DFT results

We ran ωB97X-D3(BJ) on the product complex of the gas-phase protolysis Ti(N(CH3)2)3Cp + HCl → Ti(N(CH3)2)2CpCl + HN(CH3)2 (total electron spin 0) and found that its r(H–N) for the bond made in the reaction is 1.02 Å and its Mayer bond index of the H-N bond that the reaction creates is 0.90. We ran HSE06-D3(BJ)//r2SCAN+rVV10 on the reaction O-H* + Ru(tmm)(CO)3 → O-Ru(CO)3(tmm·H)* (Ru(tmm)(CO)3 = tricarbonyl(trimethylenemethane)ruthenium) at a full inhibitor layer of aniline (bound by aniline → C6H6N* + H*; 1.4 per nm²) on dried a-SiO₂ with strained, exposed Si sites and 1.4 free OH/nm² (surface cell area 1.45 nm²) (remark: not checked against measurements; a higher saddle may lie on the way; an unconfirmed saddle; one patch of a glass that a learned potential made; the slab has a lower form) and found that its ΔE_TS (vs. separated reactants) is 0.55 eV, its activation energy from the adsorbed state is 1.29 eV and its inhibitor-induced shift in transition-state energy (inhibited minus uninhibited surface, each at its best site) is 0.36 eV. When the reaction hfac* + N2H4* → Hhfac* + NH2NH* on Ir(211) (Hhfac: hexafluoroacetylacetone (enol), hfac: hexafluoroacetylacetonate) is calculated with harmonic transition-state theory on rev-vdW-DF2 (remark: this method missed its lab check on barriers), the lg(k_f/s⁻¹) at 200 °C, site-normalised, unit coverages is 7.5, the lg(k_f/s⁻¹) at 300 °C, site-normalised, unit coverages is 8.4, the lg(k_f/s⁻¹) at 400 °C, site-normalised, unit coverages is 9.0 and the common logarithm of the rate constant of the back reaction in s⁻¹ per site, at 300 °C and unit coverages is 8.3. When the gas-phase reaction Co(CO)2(NO)(PH3) → Co(CO)(NO)(PH3) + CO is calculated with a collision-limit estimate on r2SCAN-D4//PBE0-D3(BJ) (remark: not checked against measurements; the functionals disagree widely; the program warned about an electronic state), the log10 of the upper-bound first-order rate constant (s⁻¹) in the high-pressure limit at 200 °C is -3.6, the log10 of the upper-bound first-order rate constant (s⁻¹) in the high-pressure limit at 300 °C is 0.2 and the log10 of the upper-bound first-order rate constant (s⁻¹) in the high-pressure limit at 400 °C is 2.9. When gaseous SiH3N(C(CH3)(NCH3))(CH3) is calculated with ωB97X-D3(BJ), the permanent electric dipole moment (μ) is 3.19 D. When Te-substitutional Co in freestanding ML 2H-MoTe₂ is calculated with dielectric-dependent range-separated hybrid r2SCAN (remark: such values missed their lab check), the trap level E_t − E_v (0/+1) is 0.54 eV, the donor ionization energy (0/+1) is 1.36 eV, the position of the +1/0 defect transition level relative to E_vac is -4.86 eV, the acceptor ionization energy (-1/0) is 1.28 eV, the trap depth E_c − E_t (-1/0) is 0.62 eV and the position of the 0/-1 defect transition level relative to E_vac is -4.12 eV. When Hf₀.₅Zr₀.₅O₂ (polar orthorhombic Pca2₁) doped with Sc on 6.25% of the cation sublattice and charge-balanced by vacancies on 1.56% of O sites (uniform switching with polar-spacer interchange, (001) film, ε_biax = +1%, one quasirandom Hf₁₅Zr₁₅Sc₂O₆₃ cell) is calculated with HSE06 on r2SCAN+rVV10 geometries (remark: not checked against measurements; may be too low, as this method's own top may lie elsewhere), the polarization reversal barrier is 25.3 meV per formula unit. We ran r2SCAN+rVV10 on a free-standing (010) film of 6 cation layers cut from polar orthorhombic (Pca21) Hf0.5Zr0.5O2 (polar axis c, Hf and Zr in alternate planes, with 1 × (O replaced by 2 Cl) on each face per 27 Å² cell) (remark: not checked against measurements; the k-mesh can miss a band edge) and found that its electron affinity from the bulk CBM, averaged over both surfaces is 4.31 eV. We ran DFT-PBEsol on Gd-doped tetragonal (P42/nmc) ZrO₂ with Gd on 6.25% of cation sites and compensating vacancies on 1.56% of O sites (σ = 0, single SQS configuration, Zr₃₀Gd₂O₆₃) (remark: the same calculation in r2SCAN+rVV10 missed its lab check) and found that its ΔE vs. Pca2_1 is -2.2 meV per formula unit. When the reaction HfBr* + Cl* + HBr(g) → HfBr2* + HCl(g) at a top Hf atom (originally bonded to 4 O and 3 Cl) on chlorinated monoclinic HfO2(-111), with 9.2 Cl per nm² (1.31 nm² cell) is calculated with HSE06-D3(BJ)//r2SCAN+rVV10 (remark: not checked against measurements; includes the strain of a crowded layer; may include a rearrangement of the surface), the reaction energy of the ligand uptake step is -0.06 eV. When the gas-phase reaction Ag(NEt2) → AgH + EtN=CHMe is calculated with transition-state theory on PBE0-D3(BJ) (remark: not checked against measurements), the log10 of the HPL rate constant k∞ in s⁻¹ at 200 °C is -3.3, the log10 of the HPL rate constant k∞ in s⁻¹ at 300 °C is -0.3 and the log10 of the HPL rate constant k∞ in s⁻¹ at 400 °C is 1.8. We ran RPBE//r2SCAN+rVV10 on the reaction BuCHCH2 → C6H11* + H* (by C-H scission, on the surface's metal atoms; BuCHCH2 = 1-hexene) on pristine TiN(100) (surface cell area 1.16 nm²) (remark: r2SCAN+rVV10 missed its lab check on barriers; crowded by its periodic images) and found that its activation energy from the adsorbed state is 1.38 eV. We ran r2SCAN+rVV10 on the band of the rock of SiH3 bonded to Si (mixed with the motion of the slab's own bonds; 4 modes per cell) at the reacting site after the step Si2H6(g) → SiH3* + SiH3* (at the two atoms of one dimer (bare Si and bare Si)) on 2×1-reconstructed (001) face of Si₀.₂₅Ge₀.₇₅ otherwise covered with hydrogen (2.5 nm² surface cell) (remark: the product may have lower forms) and found that its contribution of the assigned motion to the band is 77 %. We ran LAK + Boltzmann transport with a constant mean free path on Li₂AuGa (F4̄3m) (r2SCAN-relaxed structure) (remark: the same calculation in r2SCAN missed its lab check) and found that its ordinary low-field Hall coefficient R_H at 295 K (negative for electrons) is 0.553 ×10⁻¹⁰ m³/C. We ran r2SCAN+rVV10 on a surface Si atom (bonded to 3 Si, and to S of the adsorbate; 0.5 Å below the adsorbate-free surface's top heavy atom) beside intact adsorbed EtSH on bare (100)-oriented silicon surface with asymmetric dimers in a primitive (2×2) pattern (coverage = 0.85/nm2) (remark: at best metastable, as a reacted form is lower) and found that its shortest Si–Si bond length is 2.36 Å, its maximum Si–Si bond length is 2.41 Å and its substrate–adsorbate bond distance d(Si–S) is 2.31 Å. When the dissociation of adsorbed CH₃C(O)O into adsorbed CH₃CO and O on Rh(111) is calculated with harmonic transition-state theory on r2SCAN+rVV10//rev-vdW-DF2 (remark: the same calculation in rev-vdW-DF2 missed its lab check on barriers; the slab's lower magnetic state isn't used), the 200 °C forward rate constant, log10(k/s⁻¹) is 0.7, the 300 °C forward rate constant, log10(k/s⁻¹) is 2.7, the 400 °C forward rate constant, log10(k/s⁻¹) is 4.1 and the common logarithm of the rate constant of the back reaction in s⁻¹ per site, at 300 °C and unit coverages is 4.3. We ran r2SCAN+rVV10 on a F atom occupying a Se lattice site in GeAsSe (Pnna) and found that its unpaired electron number in the q = +1 state is 0.0, its unpaired electron number in the q = 0 state is 1, its unpaired electron number in the q = -1 state is 0.0 and its F local moment for q = 0 (PAW sphere) is 0.05 Bohr magnetons. When an isolated pair of neutral Ir atoms (lowest electronic state found, relative to the separate atoms) is calculated with scalar-relativistic PBE0 (remark: not checked against measurements; lacks spin-orbit coupling, which matters here), the interatomic potential at 1.8 Å is 0.948 eV, the interatomic potential at 2 Å is -2.619 eV and the interatomic potential at 2.2 Å is -3.351 eV. We ran HSE06 ΔSCF on r2SCAN+rVV10 geometries on an Al atom (in CH3AlCl; bonded to C and Cl, and to 2 N and Al of the surface) of reacted AlMe2Cl (split into CH3AlCl (on Al and N) and CH3 (on Al)) on pristine AlN(101̄0) (coverage = 1.08/nm2) (remark: its lab check passed, but had no case like this; other products may be lower) and found that its Al 2p3/2 binding energy shift relative to the substrate peak is 1.39 eV. We ran DD-r2SCAN on Fᵢ diffusion in C (Fd3̄m) (path: the lowest for long-range travel, charge -1) (remark: depends on the cell's size) and found that its diffusion barrier is 0.92 eV. We ran optB88-vdW//rev-vdW-DF2 on CHCHCHC* dissociation into CHCHC* and CH* on the Al/Sc-terminated Al₃Sc(111) surface (remark: not checked against measurements) and found that its energy of reaction with all species adsorbed separately is 0.51 eV. When Al at a symmetric tilt GB (Σ11, GB plane (113), rotation axis [11̄0]) in Mo (bcc) (substitutional solute on the Mo site, 1.01 atoms nm⁻²) is calculated with r2SCAN + Landauer transport (remark: this method missed its lab check on pure metals' clean boundaries; may not be converged), the excess specific resistance relative to the clean boundary is 0.029 fΩ m², the resistance–area product (RA) is 0.887 fΩ m², the mean electron reflection probability is 52.0 % and the Landauer–Büttiker conductance per unit area is 0.5857 ×10¹⁵ S/m². We ran DFT-r2SCAN on an H atom (neighbours Ga at 1.65 Å (which has 4 O), Ga at 1.93 Å (4 O); nearest O at 2.42 and 2.64 Å) at an O vacancy holding one H (charge +1; as H on metal; the missing O was bonded to 3 Ga; nearest metals Ga at 1.8 Å, Ga at 2.0 Å, Ga at 2.9 Å, Ga at 3.0 Å and Ga at 3.4 Å) in Ga₂O₃ with an amorphous structure (remark: such values missed their lab check, which had only other elements; a learned potential made the glass) and found that its ²H NMR quadrupolar coupling parameter C_Q is 0.050 MHz and its asymmetry parameter η of the electric field gradient tensor is 0.57. When the decomposition SiHCH₂CHCH₂* → SiCH₂CHCH₂* + H* over MnP-structured RhSi (011), Si termination, axes b < a < c is calculated with optB88-vdW//rev-vdW-DF2 (remark: not checked against measurements), the energy of reaction with all species adsorbed separately is 0.08 eV.